Si(100)-(2×1) saturated with coadsorbed NH2 and H (one of each per dimer, NH2 in a same-side arrangement along the row), etch step (*Si)2(*SiH)Si(NH2) + H2O(g) + H2O(g) → (*Si)2Si(NH2)(OH) + *SiH2 + H2O(g) (H2O breaking the Si-Si dimer bond, with a second H2O as the proton's relay), in-plane cell area of 1.18 nm²
functional: r2SCAN+rVV10
newly formed Si–O bond distance in the product state: 1.66 angstrom
newly formed Si–H bond distance in the product state: 1.48 angstrom